Task: estimate the GGA-PBEsol result for Zr2AlN in P63/mmc.
Answer: N(E) within ~0.2 eV of E$_F$ 0.384 states/eV per atom

Q: What does PW91 give for BiTiO3 in Pm-3m?
A: The N(E) within ~0.2 eV of E$_F$ is 0.461 states/eV per atom.

Task: estimate the GGA-PBEsol result for cubic perovskite NbBaO$_3$.
Answer: N(E) within ~0.2 eV of E$_F$ 0.245 states/eV per atom

Task: estimate the GGA-PBEsol result for AuAl in Fd-3m (on the lattice of LiAl).
Answer: N(E) within ~0.2 eV of E$_F$ 0.542 states/eV per atom and ⟨v$_F$⟩ 7.467 10⁵ m/s

Task: estimate the rev-vdW-DF2 result for MgLi$_4$ in C2/m, monoclinic (+3% biaxial strain in the (001) plane).
Answer: N(E) within ~0.2 eV of E$_F$ 0.484 states/eV per atom, energy relative to the unstrained structure 4.111 meV/atom and mean in-plane normal stress in the tension-positive convention 1.052 GPa

Q: What does SCAN give for InPtCe in P$\bar{6}$2m, hexagonal (+0.5% biaxial strain in the (0001) plane)?
A: The N(E) within ~0.2 eV of E$_F$ is 1.103 states/eV per atom.

Task: estimate the LDA result for Pd$_4$GeGa in P$\bar{6}$m2, hexagonal.
Answer: N(E) within ~0.2 eV of E$_F$ 0.425 states/eV per atom

Q: What does GGA-PBE give for NiCuAl2 in Imm2 (+1% uniaxial strain along [001], other dimensions held)?
A: The N(E) within ~0.2 eV of E$_F$ is 0.383 states/eV per atom and the ⟨v$_F$⟩ is 6.645 10⁵ m/s.